Computed values

Pt3AuBi5Te3 [#156] by r2SCAN+D4 -> formation enthalpy -0.27 eV per atom